Calculated properties

| compound | case | method | remark | energy to detach one atom as an isolated adatom [eV] |
|---|---|---|---|---|
| clean GaN(101̄0) surface with an adsorbed Fe_5 cluster | lowest total energy among the structures sampled, no cluster-surface reaction | r2SCAN+rVV10 | this method missed its lab check; the intact adatom is only metastable; rests on an intact structure that is metastable against reacting with the surface | 1.22 |
| clean TiC(100) surface with an adsorbed Ni_6 cluster | lowest total energy among the structures sampled, no cluster-surface reaction | r2SCAN+rVV10 | this method missed its lab check; the program warned about an electronic state | 0.85 |
| clean IrO₂(110) surface with an adsorbed Rh_5 cluster | lowest total energy among the structures sampled, no cluster-surface reaction | PBEsol | the same calculation in r2SCAN+rVV10 missed its lab check; may include a change of the surface itself; the thin slab distorts | 1.69 |
| Mn_5 on bare wz-ZnO(101̄0) | lowest total energy among the structures sampled, no cluster-surface reaction | PBEsol | the same calculation in r2SCAN+rVV10 missed its lab check; the intact adatom is only metastable; rests on an intact structure that is metastable against reacting with the surface; the flat form isn't level | 0.53 |
| clean GaAs(110) surface with an adsorbed Nb_4 cluster | lowest total energy among the structures sampled, no cluster-surface reaction | PBEsol | the same calculation in r2SCAN+rVV10 missed its lab check; an atom lies within the surface; a much lower form counts as reacted only by a slightly stretched bond; a larger cell may hold a lower, longer shape; rests on an intact structure that is metastable against reacting with the surface; the flat form isn't level | 0.22 |
| 4-atom In cluster on TiN(111) capped by 1 ML F occupying the N sites of the following layer | lowest total energy among the structures sampled, no cluster-surface reaction | PBEsol | the same calculation in r2SCAN+rVV10 missed its lab check; a larger cell may hold a lower, longer shape; an idealized termination | 1.29 |